Simulation summary

According to ωB97M(2) with measured sublimation enthalpies and rev-vdW-DF2's formation energy of the solid, the reaction TiCl4(g) + 5/2 SiH3N(CH3)2(g) → TiSi2(s) + 5/2 CH3NCH2(g) + 1/2 SiCl2(g) + 7/2 H2(g) + 3 HCl(g) (remark: the same calculation in ωB97M-V missed its lab check) has a 298 K reaction enthalpy of 5.56 eV.
According to RPBE ΔSCF on r2SCAN+rVV10 geometries, a Ge atom (bonded to 4 Cl, and to Si of the surface) of intact adsorbed GeCl4 on bare NiSi(010), in the setting Pnma, whose b is the shortest axis (coverage 0.89 per nm²) (remark: its lab check passed, but had no case like this; the thin slab distorts; the surface is metastable, as it has a lower form; partly dissociated, with a bond stretched by over 18%; a 3p hole stands in for the 3d one; at best metastable, as a reacted form is lower) has an E$_{B}$(Ge 3d5/2) (E$_{F}$ = 0, calibrated to one experimental line) of 30.44 eV.
According to r2SCAN+rVV10, wurtzite ZnS with Cd on 50% of the cation sites (stress-free, one quasi-random Zn24Cd24S48 cell, uniform polarization reversal through the layered hexagonal structure) (remark: this method missed its lab check; real films switch at far lower fields) has a forward-switching intrinsic E$_{c}$, from the steepest gradient of the energy–polarization path of 31.2 MV/cm and a homogeneous-switching coercive field from the path's steepest slope, backward of 31.3 MV/cm.
At the r2SCAN meta-GGA level, a Ga atom (bonded to 4 O; to 5 O without the defect; 3.56 Å from the defect) at interstitial H (charge +1; as a hydroxyl; nearest metals Ga at 2.4 Å, Zn at 2.5 Å, Ga at 3.2 Å, Ga at 3.3 Å and In at 3.4 Å) in melt-quenched amorphous InGaZnO$_{4}$ (quench rate 270 K/ps) (remark: not checked against measurements; a learned potential made the glass; without the cell's charged background, about 0.2 eV higher per unit of positive charge; with the core hole its sign may differ) shows an initial-state Ga 1s core-level binding energy shift relative to the Ga average in the defect-free film of -0.04 eV and a ΔE$_{B}$(Ga 1s, initial state) with respect to the same site in the defect-free cell of -0.10 eV.
At the rev-vdW-DF2 level, an ordered monolayer of the carboxylic acid C7H5F9O2 (R-COOH → RCOO* + ½ H2, R = 1H,1H,2H,2H-perfluorohexyl) on unmodified silver (111) (2.32 molecules per square nanometre, with 1 in the computational cell) shows a no. of gauche bonds in tails of 0 per cell, an average number of bonds to the surface of 3 per molecule and an avg. bond length, adsorbate O to substrate Ag of 2.38 Å.
At the DFT (PBEsol) level, w-ZnO:Cd with Cd at 8.33% of cation sites ((0001) film, in-plane biaxial strain 0%, a single quasi-random Zn$_{44}$Cd$_{4}$O$_{48}$ configuration, best (lowest) unconstrained path found for reversing P in 48 f.u.) (remark: not checked against measurements) shows a polarization switching barrier of 57.2 meV per formula unit.
According to DD-r2SCAN, a rhodium dopant on a silicon site in 3C-SiC (spin magnetic moments of 1 and 2 μB in charge states 0 and -1, respectively) (remark: such values missed their lab check) has a vertical photoionisation energy for electron release from charge state -1 of 0.57 eV and a vertical emission energy for radiative capture of a hole by the defect in charge state -1 of 2.03 eV.
At the PBEsol on HSE06 geometries level, antisite indium on the phosphorus sublattice in zinc-blende InP (charge +1, spin 3/2, about Td symmetry, nucleus: P with 4 In at 2.55 to 2.56 Å, 8.38 Å from the atom with the most spin, mean of 12 alike) shows an integrated spin magnetization in the atom's Voronoi volume of 0.018 electrons.